We ran r2SCAN with spin–orbit coupling on Sr3In5 (Cmcm) (remark: The undoped crystal's own electrons and holes change the coefficient by 10 μV/K or more up to 10²¹ per cm³ at 300 K, up to 10²¹ at 600 K and up to 10²¹ at 900 K, and the second set's often at heavier doping and lower temperature too. Those values hang on the overlap, and on giving electrons and holes the same relaxation time. r2SCAN can close a real gap. HSE06 gives these bands no gap) and found that its undoped a-axis Seebeck coefficient at 300 K is 3 μV/K, its undoped a-axis Seebeck coefficient at 600 K is 9 μV/K, its undoped a-axis Seebeck coefficient at 900 K is 17 μV/K, its intrinsic b-axis thermopower at 300 K is 3 μV/K, its intrinsic b-axis thermopower at 600 K is 7 μV/K and its intrinsic b-axis thermopower at 900 K is 11 μV/K.